PBEsol predicts that Co3Mo [Pmmn] has a net magnetic moment μ of 0.31 μ_B/atom.
MS-PBEl gives GaIrZr4 [I422] an E_f of -0.58 eV per atom.